First-principles data

## Mo₂S₃Se in P3m1, no. 156, neutral S-on-Mo antisite (next to 6 S), 24-atom cell, from the pure elements
PBE+D3(BJ) results
E_f: 6.19 eV